First-principles data

## PtSSe (No. 166)
r2SCAN+D3(BJ) results
lattice parameter a: 3.623 Å
c lattice constant: 32.05 Å
volumetric mass density: 8.373 g cm⁻³
mean distance to the closest neighbouring atom: 2.436 Å
d_min(S–first shell): 2.411 Å
distance from S to its farthest first-shell neighbor: 2.411 Å

## SnGe (P3m1), +0.75% biaxial strain in the (11-20) plane
r2SCAN meta-GGA results
lattice parameter a: 4.341 Å
c lattice constant: 14.36 Å
volumetric mass density: 5.454 g cm⁻³
mean distance to the closest neighbouring atom: 2.616 Å
d_min(Ge–first shell): 2.490 Å
distance from Ge to its farthest first-shell neighbor: 2.680 Å

## GeSi2 (No. 164), pressure: 1.5 GPa
r2SCAN meta-GGA results
lattice parameter a: 3.874 Å
c lattice constant: 9.483 Å
volumetric mass density: 3.470 g cm⁻³
mean distance to the closest neighbouring atom: 2.357 Å
d_min(Ge–first shell): 2.378 Å
distance from Ge to its farthest first-shell neighbor: 2.392 Å

## BiTeF (No. 186), biaxial ε∥ = +1%, (0001) plane
r2SCAN meta-GGA results
lattice parameter a: 4.215 Å
c lattice constant: 10.96 Å
volumetric mass density: 7.005 g cm⁻³
mean distance to the closest neighbouring atom: 2.710 Å
d_min(Bi–first shell): 2.560 Å
distance from Bi to its farthest first-shell neighbor: 2.560 Å

## K3YNb2O8 (No. 164)
r2SCAN meta-GGA results
lattice parameter a: 6.100 Å
c lattice constant: 7.605 Å
volumetric mass density: 3.523 g cm⁻³
mean distance to the closest neighbouring atom: 2.045 Å
average distance between each K atom and its closest neighbour: 2.664 Å

## YRhInAl4 (P4/mmm)
r2SCAN meta-GGA results
lattice parameter a: 4.346 Å
c lattice constant: 6.977 Å
volumetric mass density: 5.224 g cm⁻³
mean distance to the closest neighbouring atom: 2.693 Å

## Sc3CoAl3Ge2 (No. 189)
r2SCAN meta-GGA results
lattice parameter a: 6.632 Å
c lattice constant: 3.965 Å
volumetric mass density: 4.618 g cm⁻³
mean distance to the closest neighbouring atom: 2.583 Å

## AlB2N3 (No. 8), pressure: 12 GPa
r2SCAN+rVV10 results
lattice parameter a: 5.527 Å
b-axis lattice constant: 2.603 Å
c lattice constant: 6.819 Å
volumetric mass density: 3.105 g cm⁻³
mean distance to the closest neighbouring atom: 1.519 Å
d_min(B–first shell): 1.459 Å

## MgZn7S5Se3 (P3m1)
r2SCAN meta-GGA results
lattice parameter a: 3.900 Å
c lattice constant: 25.63 Å
volumetric mass density: 4.323 g cm⁻³
mean distance to the closest neighbouring atom: 2.367 Å

## NaAlPb2O6 (R3)
HSE06 hybrid DFT results
lattice parameter a: 5.383 Å
c lattice constant: 14.46 Å
volumetric mass density: 7.693 g cm⁻³
mean distance to the closest neighbouring atom: 1.997 Å
avg. distance from Pb to its 6 NNs: 2.184 Å

## NaLuO2 (No. 194), uniaxial strain ∥ [1-100]: +1%
r2SCAN meta-GGA results
lattice parameter a: 3.330 Å
c lattice constant: 11.16 Å
volumetric mass density: 7.170 g cm⁻³
mean distance to the closest neighbouring atom: 2.304 Å
d_min(O–first shell): 2.235 Å
distance from O to its farthest first-shell neighbor: 2.538 Å

## BiInS3 (No. 11), biaxial ε∥ = -0.8%, (010) plane
r2SCAN meta-GGA results
lattice parameter a: 6.553 Å
b-axis lattice constant: 3.914 Å
volumetric mass density: 5.464 g cm⁻³
mean distance to the closest neighbouring atom: 2.640 Å
d_min(In–first shell): 2.615 Å
distance from In to its farthest first-shell neighbor: 2.707 Å